Simulation summary

Within r²SCAN+rVV10, monoclinic FO2RbSe [P21/m] is found to have a volume of 19.4 Å³ per atom.